amorphous In-Ga mixed oxide with a molar In-to-Ga ratio of 1:5, In atom (bonded to 5 O; 3.49 Å from the defect) at interstitial H (charge -1; as H on metal; nearest metals Ga at 1.5 Å, Ga at 3.0 Å, Ga at 3.0 Å, Ga at 3.2 Å and Ga at 3.3 Å)
functional: DFT (r2SCAN)
remark: not checked against measurements; a learned potential made the glass; usually not the lowest form at this charge; without the cell's charged background, about 0.2 eV higher per unit of positive charge; with the core hole its sign may differ
initial-state In 1s core-level binding energy shift relative to the In average in the defect-free film: 0.49 eV
initial-state ΔBE(In 1s) vs. the same atom without the defect: -0.05 eV

N on Ge's site with added H near the interface of pseudomorphic Si0.5Ge0.5 on Si(001), 3.1 Å into the Si0.5Ge0.5 from interface 1
functional: TASK
remark: one site in one model; shallow levels aren't counted; the passivant doesn't stay bonded at the defect
stable charge state q at EF = EV (Si0.5Ge0.5): 0.00 e
stable defect charge state at EF = EC of Si0.5Ge0.5: -1 e

In adatom on freestanding perfect graphene, biaxially stretched by 2%, at the transition state for passing through
functional: r²SCAN+rVV10
normal distance to the central plane of the 2D layer: 1.36 Å
net Bader charge of In: 1.16 e
In magnetic moment (Hirshfeld): 0.28 μ_B
total spin magnetic moment: 1 μ_B
minimum In–C distance: 2.13 Å
sheet distortion energy (E_dist): 13.51 eV

B substituting for Si at the coincidence interface of tetragonal MoSi2(110) with N-terminated TiN(111), one solute atom per 0.71 nm², matched at 4:9 surface cells, rotated by 0.1°, TiN strained by 0.9% and 0.6%
functional: DFT (r2SCAN)
remark: this method missed its lab check; an idealized interface, with no sites tried inside the TiN; the fracture surfaces are metastable
change in Griffith work of interfacial separation per solute atom (Rice-Wang, negative if embrittling), solute on the MoSi2 fracture surface: -0.01 eV
segregation-induced change in W_sep per unit area (solute staying on the MoSi2 fracture surface): 0.00 J m⁻²

cubic ruthenium monosilicide in Pm-3m, #221, Ni diffusion by exchange with a vacancy, on Si's site, paired with a vacancy of Si
functional: DFT (r2SCAN)
remark: not checked against measurements; activation energies built on it missed their lab check
3D migration barrier: 2.88 eV
energy of the highest solute–vacancy exchange transition state above the lowest-energy solute–vacancy pair: 2.88 eV

aluminum nitride, interstitial Fe (Fe_{i}), neutral, 2 unpaired electrons
functional: HSE06 (partly with r²SCAN force constants) + T-matrix
remark: not checked against measurements; leaves out scattering by the defect's spin or reorientation
lowest resonant phonon-scattering frequency, sharp or broad, from the scattering phase shifts: 4.0 THz

amorphous In-Ga-Zn-O (In:Ga:Zn = 3:2:1), In atom (bonded to 5 O; to 6 O without the defect; 2.40 Å from the defect) at an O vacancy holding one H (charge -1; as H on metal; the missing O was bonded to 1 In, 1 Ga and 2 Zn; nearest metals Ga at 1.8 Å, Zn at 2.1 Å, In at 2.4 Å, Zn at 2.7 Å and Ga at 3.2 Å)
functional: DFT (r2SCAN)
remark: such values missed their lab check, which had only other elements; a learned potential made the glass; it may ionize in a larger cell; metals trap two of the electrons, and in HSE06 such forms are almost never as stable as charge +1
quadrupole coupling constant C_Q of ¹¹⁵In: -204 MHz
quadrupolar asymmetry parameter ηQ: 0.66

TiB2 in P6/mmm, V migration by the interstitial mechanism
functional: DFT (r2SCAN)
remark: not checked against measurements
Em in the (001) plane: 0.80 eV
3D migration barrier: 2.65 eV

the reaction HCOOH* → CHOH* + O* on Ru(10-15) precovered with 2.2 tmm per nm², 1.35 nm² cell, tmm: trimethylenemethane
functional: optB88-vdW//rev-vdW-DF2
remark: the same calculation in rev-vdW-DF2 missed its lab check on clean surfaces' barriers; the layer rearranges into a lower form than its reference; an adsorbed state may be short-lived; the layer has a lower arrangement that the search missed; counts from the reactant's rearranged layer; the search may have missed a lower arrangement of the layer
activation energy (Ea) relative to the adsorbed reactant state: 0.74 eV

zinc-blende SiGe in F-43m, #216, germanium divacancy (V_{Ge}–V_{Ge}), an ordered alloy, net spin 1 μB at charge -1 and 0 μB at charge -2
functional: HISS
remark: the same atoms are lower as another defect; such values missed their lab check
reorganization energy in charge state -1, from the optimized geometry of charge state -2: 0.20 eV
SHR in charge state -1, from the geometry of charge state -2: 14
effective phonon energy at charge -1, -1/-2 configuration coordinate: 14 meV
reorganization energy in charge state -2, from the optimized geometry of charge state -1: 0.31 eV
SHR in charge state -2, from the geometry of charge state -1: 19
effective phonon energy at charge -2, -1/-2 configuration coordinate: 16 meV

HfZrO4 in Pc, Au on Hf's site, polar orthorhombic phase, Hf and Zr in alternate (001) planes, charge 0, spin 1/2, about C1 symmetry, nucleus: O with 1 Au at 2.05 Å, 1 Hf at 2.19 Å and 2 Zr at 2.20 to 2.32 Å, 2.56 Å from the atom with the most spin
functional: r²SCAN on HSE06 geometries
remark: in a test radical the isotropic part was over 25% off the all-electron value
isotropic ¹⁷O hyperfine constant A_iso: -12.7 MHz
anisotropic ¹⁷O hyperfine coupling constant b (A∥ = a + 2b): -5.75 MHz

clean GaN(10-10) slab, C atom (bonded to 3 H and N; one of 2 alike) of intact adsorbed HNMe2, coverage 1.01 per nm²
functional: PBEsol ΔSCF on r²SCAN+rVV10 geometries
remark: its lab check passed, but had no case like this
C 1s BE (vs. E_vac of the adsorbate-free surface, one-point calibration to experiment): 291.40 eV

amorphous In-Ga-Zn-O (In:Ga:Zn = 3:1:1), Zn atom (bonded to 5 O; 2.21 Å from the defect) at an O vacancy (charge +2; the missing O was bonded to 2 In and 2 Zn; nearest metals Zn at 2.2 Å, In at 2.5 Å, Zn at 2.6 Å, In at 2.7 Å and Zn at 3.6 Å)
functional: HSE06 on r²SCAN geometries
remark: such values missed their lab check; a learned potential made the glass
C_Q (e²qQ/h) of ⁶⁷Zn: 33.1 MHz

a-InGaZnO4 cooled at a rate of 3 × 10¹² K/s, nearest metal to an H on metal at an O vacancy holding two H (charge 0)
functional: r²SCAN ΔSCF
remark: not checked against measurements; a learned potential made the glass; some sites include a lasting rearrangement of the glass
mean In 3d core-level binding-energy shift over 7 In sites (relative to the In mean in the defect-free film): 0.05 eV
ΔEB(In 3d) relative to the In average in the defect-free film (minimum of 7 In sites): -0.33 eV

amorphous Ga-Zn oxide (Ga:Zn = 2:1), O atom (neighbours Ga at 1.78 Å (which has 4 O), Ga at 1.79 Å (4 O)), defect-free, quenched sample 4, 1 eV broadening, energy scale calibrated to ZnO's measured peak
functional: r²SCAN with a full core hole
remark: such values missed their lab check; a learned potential made the glass
onset energy of the oxygen K-edge NEXAFS spectrum at the 0.25 Mb level: 531.70 eV
centre of gravity of the oxygen K-edge X-ray absorption spectrum over 528–548 eV: 538.57 eV
E_peak (O K-edge XAS, peak 1 of 4): 534.2 eV
O K-edge absorption peak energy (2nd of 4 peaks): 537.0 eV
photon energy at the 3rd of 4 O K-edge absorption maxima: 541.2 eV
photon energy of the 4th of 4 absorption maxima at the oxygen K edge: 545.0 eV

amorphous In-Ga-Zn oxide (In:Ga:Zn = 10:1:1), O atom (bonded to 3 In; 3.38 Å from the defect) at interstitial H (charge -1; as H on metal; nearest metals Ga at 1.6 Å, In at 2.9 Å, In at 3.1 Å, Zn at 3.2 Å and In at 3.3 Å)
functional: LAK on r²SCAN geometries
remark: such values missed their lab check; a learned potential made the glass; the structure isn't a minimum in HSE06; usually not the lowest form at this charge
C_Q(¹⁷O): 2.91 MHz

amorphous HfO2 on monolayer MoS2, Hf atom (bonded to 5 O at 1.97 to 2.25 Å and 1 F at 2.07 Å; bonded to the added F; 2.2 Å into the amorphous HfO2 from the interface) at an O vacancy with added F (charge +1; 1.0 Å into the amorphous HfO2 from the interface) in a stack
functional: r²SCAN ΔSCF on HSE06+D3(BJ) geometries
remark: atoms' shifts narrowly missed their lab check; one small model of the interface; the frozen core made Hf's shifts 21% too large in test molecules
defect-induced shift in the Hf 4f binding energy of the same atom: 0.79 eV

bare monoclinic HfO2(001), ordered monolayer of the carboxylic acid C7HF5O2 (R-COOH → RCOO* + H*, R = pentafluorophenyl, H* on a surface anion), 3.79 molecules per nm², 2 per cell
functional: BEEF-vdW on rev-vdW-DF2 geometries
remark: not checked against measurements; the surface may rebuild to a lower form; includes a rearrangement of the surface
reaction energy per molecule relative to the uncoated surface and gas-phase molecules (negative = favorable): -2.13 eV

amorphous Ga-Zn mixed oxide with a molar Ga-to-Zn ratio of 1:5, O atom (neighbours Ga at 1.80 Å (which has 4 O), Zn at 1.89 Å (4 O), Zn at 1.98 Å (4 O)), defect-free, quenched sample 3
functional: HSE06 ΔSCF on r²SCAN geometries
remark: not checked against measurements; a learned potential made the glass
O 1s chemical shift in binding energy, referenced to the average of all O sites in the defect-free film: -0.38 eV

Langmuir–Hinshelwood step Si2H6* + F* → SiH3SiH2* + HF* on F-precovered (15.7 F per nm²), Si-terminated TaSi2(10-12), 1.53 nm² cell
functional: optB88-vdW//rev-vdW-DF2
remark: not checked against measurements; the surface itself rearranges; the layer rearranges into a lower form than its reference; it may split as it lands; the layer rearranges into a higher form than its reference, and a lower one may exist; an adsorbed state may be short-lived; the layer has a lower arrangement that the search missed; the search may have missed a lower arrangement of the layer; may include a further rebuilding of the surface
surface reaction energy ΔE, each adsorbate in its own cell: 1.48 eV

zinc-blende ZnS, interstitial In (In_{i}), in the lowest form on its migration path
functional: hybrid DFT (HSE06)
remark: a rival form or path lies close; not checked against measurements
relaxation volume ΔV_rel of the +1 charge state, Fermi energy at the valence band edge: 32.7 Å^3
charge-state +1 relaxation volume, Fermi level pinned to the conduction band edge: 42.8 Å^3

bare Re(0001), ordered monolayer of the thiol C12H26S (R-SH → RS* + ½ H2, R = dodecyl), 5.08 molecules per nm², 1 per cell
functional: BEEF-vdW on rev-vdW-DF2 geometries
remark: this kind of calculation missed its lab check; such changes were mostly too negative
overlayer-induced change in work function ΔW: -1.65 eV

Ge(100)-(2×1) where each dimer bears one OH on one atom and one H on the other, the OH all on the same side of the row, recoil ejection of H from the surface, kick along the outward normal to the H atom, which has 1 H-O bond to the surface and is outermost, 1.28 nm² cell at 0 K
functional: PBEsol on r²SCAN geometries
remark: the same calculation in r2SCAN missed its lab check on differences between elements' cohesive energies
vertical dissociation energy for removing a neutral hydrogen atom at fixed geometry: 4.72 eV

CHC(O)O(a) → CC(O)O(a) + H(a) on the Rh(100) facet
functional: RPBE//rev-vdW-DF2
activation energy (Ea) relative to the adsorbed reactant state: 0.67 eV

indium(III) phosphide, Au substituting for In (Au_{In}), charge +1, spin 3/2, about Td symmetry, nucleus: In with 4 P at 2.56 Å, 7.24 Å from the atom with the most spin, mean of 12 alike
functional: r²SCAN on HSE06 geometries
remark: the ground state is unsure
N↑ − N↓ in the atom's Voronoi cell: 0.002 electrons

amorphous In-Ga-Zn-O (In:Ga:Zn = 2:1:2), O atom (bonded to 1 In, 1 Ga and 2 Zn; 3.78 Å from the defect) at an O vacancy with one H 2.2 Å away (charge -1; as H on metal; the missing O was bonded to 2 In and 1 Zn; the metals nearest to the vacant site are Zn at 1.7 Å, In at 2.0 Å, In at 2.4 Å, Zn at 2.9 Å and Ga at 3.5 Å)
functional: DFT (r2SCAN)
remark: not checked against measurements; a learned potential made the glass; metals trap two of the electrons, and in HSE06 such forms are almost never as stable as charge +1; without the cell's charged background, about 0.2 eV higher per unit of positive charge; with the core hole its sign may differ
initial-state O 1s core-level binding energy shift relative to the O average in the defect-free film: 0.06 eV
initial-state ΔBE(O 1s) vs. the same atom without the defect: 0.37 eV

fluorinated α-Al2O3(0001), with 10.2 F per nm², ligand transfer F* + AlCl(CH3)2 → CH3* + AlFCl(CH3), which hands CH3 to a top Al atom (originally bonded to 2 O and 2 F; already with 1 CH3 in place of as many F), 1.37 nm² cell
functional: r²SCAN+rVV10
remark: the ligand ends on another atom; the starting surface has a lower form
ΔE_ZPE for the reaction, from isolated reactants to isolated products: 0.01 eV

amorphous In-Ga-Zn oxide (In:Ga:Zn = 1:1:4), O atom (bonded to 1 In, 1 Ga and 2 Zn; 2.32 Å from the defect) at an O vacancy holding one H (charge -1; as H on metal; the missing O was bonded to 2 Ga and 2 Zn; nearest metals Zn at 1.3 Å, Ga at 1.9 Å, Ga at 2.4 Å, Zn at 2.5 Å and Zn at 2.9 Å)
functional: HSE06 on r²SCAN geometries
remark: such values missed their lab check; a learned potential made the glass; metals trap two of the electrons, and in HSE06 such forms are almost never as stable as charge +1
C_Q(¹⁷O): -2.20 MHz

an As dangling bond (backed by two Ga) near the interface of Al2O3 on As-terminated GaAs(001), 0.7 Å into the GaAs from interface 1, the upper As-terminated (001) face of GaAs against Al2O3, total charge 0, reaction: among the atoms of As-H + HF, a step that breaks As-H and F-H and forms As-As and H-H
functional: HISS
remark: one path at one site in one model; a more direct path may be much lower; the start was held apart, and is no minimum; a doubtful saddle; no saddle lies above both ends; not checked against measurements
forward reaction barrier: 0.00 eV

interstitial O near the interface of SiO2 on the polar faces of GaN, 0.2 Å into the GaN from interface 1, the Ga face, (0001), of GaN against SiO2, bonded to 4 Ga at charge +2, bonded to 3 Ga at charge -2
functional: TASK
remark: one site in one model; includes a wider rearrangement of the stack; the defect moves or rebonds away from this site; its depth differs with its charge; the same calculation in HSE06 missed its lab check
effective electron correlation energy, U_eff, of the defect in charge state +1: 0.11 eV

HfF4 surface with (-111) orientation, reaction Hf* + 4 F* + 3 H(Me2amd)(g) → Hf vacancy + HfF(Me2amd)3(g) + 3 HF(g) (Me2amd = N,N'-dimethylacetamidinate) at a top Hf atom (originally bonded to 6 F), 1.78 nm² cell
functional: RPBE//r²SCAN+rVV10
remark: r2SCAN+rVV10 missed its lab check on which materials etch
net reaction energy per atom removed: 3.55 eV

cubic ScAl in Pm-3m, #221, Li diffusion by exchange with a vacancy, on Al's site, paired with a vacancy of Al
functional: PBEsol on r²SCAN geometries
remark: not checked against measurements; the whole cell distorts, so it may depend on the cell's size; an upper bound; activation energies built on it missed their lab check
3D migration barrier: 2.71 eV
energy of the highest solute–vacancy exchange transition state above the lowest-energy solute–vacancy pair: 1.79 eV